ordered SnS0.5Se0.5 in #8 | revPBE+SOC (remark: doubtful: it includes the strain energy of another functional's geometry) | enthalpy of formation: -0.3 eV atom⁻¹
HfTiNbRuN4 in P2/m | PBE | enthalpy of formation: -1.2 eV atom⁻¹
Ga3PAsSb in #8 | PET-MAD-S 1.6+D3(BJ) (machine-learned potential) | enthalpy of formation: -0.4 eV atom⁻¹
Sr3HfSn2S9 in #65 | PET-OMat-S (machine-learned potential) | enthalpy of formation: -1.1 eV atom⁻¹
Ca2LuVO6 in #14 | PBE+U | enthalpy of formation: -3.3 eV atom⁻¹
VWO5 in #107 | PBEsol | enthalpy of formation: -2.1 eV atom⁻¹
Pb3ZrTi2Se9 in P-3m1 | PBE | enthalpy of formation: -0.7 eV atom⁻¹
ordered Sn0.2Si0.3Ge0.5 in #5 | PET-OMat-S (machine-learned potential) | enthalpy of formation: 0.0 eV atom⁻¹
La2BiAl3O9 in Cmmm | PBE | enthalpy of formation: -2.8 eV atom⁻¹
TaNbTiN3 in P-62c | PBE (remark: doubtful: it includes the strain energy of another functional's geometry) | enthalpy of formation: -1.4 eV atom⁻¹
GeC3 in #115 | PET-OMAD-S (machine-learned potential) | enthalpy of formation: 0.8 eV atom⁻¹
Ba2ZrTiO6 in #123 | PBEsol | enthalpy of formation: -3.3 eV atom⁻¹
GaY5N6 in #187 | PET-OMat-S (machine-learned potential) | enthalpy of formation: -1.4 eV atom⁻¹
layered hexagonal aluminum nitride in #194, starting from the P63/mmc structure | PET-OMat-S+D3(BJ) (machine-learned potential) | enthalpy of formation: -1.5 eV atom⁻¹; vs experiment: AlN (hexagonal, P63mc): formation enthalpy -318 kJ/mol (298 K)
GaAlNSb in #25 | revPBE (remark: doubtful: it includes the strain energy of another functional's geometry) | enthalpy of formation: -0.1 eV atom⁻¹
CrPtTe4 in #10 | r²SCAN (remark: doubtful: it includes the strain energy of another functional's geometry) | enthalpy of formation: -0.4 eV atom⁻¹
NbOsO4 in #65 | PBEsol (remark: doubtful: it includes the strain energy of another functional's geometry) | enthalpy of formation: -1.8 eV atom⁻¹
MgCu2Se2 in #115 | rSCAN | enthalpy of formation: -0.6 eV atom⁻¹
AuGaS2 in P-3m1 | r²SCAN | enthalpy of formation: -0.1 eV atom⁻¹
PbCdS2 in #140 | MACE-MPA-0 (machine-learned potential) | enthalpy of formation: -0.4 eV atom⁻¹
In3As2Sb in #119 | r2SCAN+D3(BJ) (remark: doubtful: it includes the strain energy of another functional's geometry) | enthalpy of formation: -0.3 eV atom⁻¹
ScAgBr4 in #10 | PBE+D3(BJ) | enthalpy of formation: -1.4 eV atom⁻¹
VCoSi in #189 | PET-OMat-S (machine-learned potential) | enthalpy of formation: -0.5 eV atom⁻¹
In2GeSiO7 in #8 | PBEsol | enthalpy of formation: -2.0 eV atom⁻¹
CdZn4Se5 in I-4m2 | MACE-MPA-0 (machine-learned potential) | enthalpy of formation: -0.7 eV atom⁻¹
InS (indium monosulfide) in #194, initial structure: NiAs type | PET-OMat-S (machine-learned potential) (remark: doubtful: it includes the strain energy of another functional's geometry) | enthalpy of formation: -0.3 eV atom⁻¹; vs experiment: InS (Pnnm): formation enthalpy -138.1 kJ/mol (298.15 K)
In3GaTe2Se2 in #156 | LDA (remark: doubtful: it includes the strain energy of another functional's geometry) | enthalpy of formation: -0.4 eV atom⁻¹
Fe3Al2O6 in #58 | PBE+U | enthalpy of formation: -2.2 eV atom⁻¹
ordered Hf0.25Zr0.75O2 in #121 | PBEsol | enthalpy of formation: -3.6 eV atom⁻¹
Bi5GaSe4Te5 in P3m1 | PBEsol+D3(BJ) (remark: doubtful: it includes the strain energy of another functional's geometry) | enthalpy of formation: -0.2 eV atom⁻¹
MgSiV2O8 in #38 | PBEsol (remark: doubtful: it includes the strain energy of another functional's geometry) | enthalpy of formation: -2.3 eV atom⁻¹
Pb2SbVO6 in #38 | LDA (remark: doubtful: it includes the strain energy of another functional's geometry) | enthalpy of formation: -1.8 eV atom⁻¹